Simulation summary

According to PET-OMAD-S (machine-learned potential), Al₂CaMgPd₂ (space group P3̄m1) has a lowest Γ-point phonon frequency excluding acoustic modes (imaginary reported as negative) of 66.79 cm⁻¹.